At the r2SCAN level, monoclinic Pd3Au2Sn2 (C2/m) shows a mean interband ε2 from 800 to 2500 nm of 35.
According to r2SCAN shifted to the HSE06 gap, trigonal YSiBO5 (P3_1) has an onset of direct absorption at 1 per μm of 7.65 eV, a computed onset above band gap of 0.45 eV, an onset of direct absorption at 10 per μm of 7.99 eV, a direct absorption at 589 nm of 0.00 per μm and an efficiency of an ideal solar cell 0.5 μm thick by direct absorption of 0.0 %.